Computed values

Compound	Space group	Functional	Plasma energy of the free electrons [eV]
Pd$_{2}$ScCa	P4/mmm	r²SCAN, from the optical spectrum	5.59